First-principles data

trigonal ScMgB (scandium magnesium boride) (P-3m1) was studied in r2SCAN meta-GGA, where its unscreened Drude ħω_p equals 4.27 eV, its minimum unscreened plasma energy over polarizations equals 2.90 eV, its ħω of the lowest plasmon equals 15.44 eV, its localised surface plasmon Q factor (−ε_1/ε_2) for 633 nm light equals 0.60, its solar-weighted absorptance of an optically thick sample equals 31 % and its daylight transmission at 10 nm thickness equals 30 %.
orthorhombic TiCuSi (titanium copper silicide) (Pnma) was studied in r2SCAN meta-GGA, where its unscreened Drude ħω_p equals 2.67 eV, its minimum unscreened plasma energy over polarizations equals 2.32 eV, its ħω of the lowest plasmon equals 18.77 eV, its solar-weighted absorptance of an optically thick sample equals 47 %, its daylight transmission at 10 nm thickness equals 26 % and its hyperbolic window width equals 0.00 eV.